Calculated properties

With ωB97X-D3(BJ), we obtain for gaseous AlCl2(dmae)⁻ (doublet, anion of: dichloro(2-dimethylaminoethoxo)aluminium) (remark: the ion is at best metastable) a largest chlorine–aluminum–nitrogen bond angle of 170 deg, a smallest chlorine–aluminum–oxygen angle of 100 deg, a largest chlorine–aluminum–oxygen bond angle of 108 deg and a θ_N-Al-O of 77 deg.